Cr substituting for Fe in Li2FeBr4 (Cmmm) (1 in 4) was studied in DFT-HSE06, where its substitution energy equals -0.35 eV.